Computed values

CsPrS2 [R-3m, rhombohedral], Cs_Pr defect by HSE (remark: further charges may be stable; 4f levels left out) -> ε(2−/−) − Ev 0.71 eV, Ec − ε(2−/−) 2.30 eV
CaO4Sr3 [Cmmm, orthorhombic], H_i defect by HSE -> ε(−/+) − Ev 3.45 eV, Ec − ε(−/+) 1.36 eV
Ag3PS4 [Pmn21], interstitial H by r2SCAN with HSE06 band edges -> ε(−/+) − Ev 1.40 eV, Ec − ε(−/+) 0.85 eV
Al2Si2O7 [C2/m], O vacancy, site 2c at 0 0 0.5 by HSE (remark: further charges may be stable; The perfect crystal gains by a distortion that a defect or a carrier set off in another calculation, so it is probably unstable at 0 K, and these numbers are for the undistorted form) -> ε(0/2+) − Ev 3.93 eV, Ec − ε(0/2+) 3.36 eV
LiNbO3-type LiO3Ta, V_O defect by HSE (remark: further charges may be stable) -> ε(+/2+) − Ev 4.34 eV, Ec − ε(+/2+) 1.06 eV, ε(0/+) − Ev 4.59 eV, donor ionization energy (0/+) 0.82 eV
Cu3VSe4 [P-43m], interstitial Se by r2SCAN with HSE06 band edges -> ε(0/2+) − Ev 0.18 eV, Ec − ε(0/2+) 1.55 eV, acceptor ionization energy (−/0) 1.14 eV, Ec − ε(−/0) 0.60 eV
calcite-type ScBO3 [R-3c], Eu on Sc's site by HSE -> acceptor ionization energy (−/0) 4.68 eV, Ec − ε(−/0) 1.62 eV
zircon O4ScV, Cl_O defect by r2SCAN with HSE06 band edges (remark: further charges may be stable) -> ε(0/+) − Ev 3.13 eV, donor ionization energy (0/+) 1.04 eV